DFT results

In₄CsBr₅ [No. 87] was studied in vdW-DF3-opt2, where its volume equals 37.8 Å³ per atom.